N2 adsorbed on Mo(110) by rev-vdW-DF2 (remark: this method missed its lab check on binding energies) => Gibbs free energy change on adsorption (harmonic) at 200 °C and 10 Pa -0.45 eV, Gibbs free energy change on adsorption (harmonic) at 300 °C and 10 Pa -0.20 eV, Gibbs free energy change on adsorption (harmonic) at 400 °C and 10 Pa 0.04 eV